| crystal | space group | functional | remark | average distance between Ni and its 4 nearest neighbours [Å] |
|---|---|---|---|---|
| Ni2V2O7 | C2/c | DFT (r2SCAN) | not the ground state | 1.971 |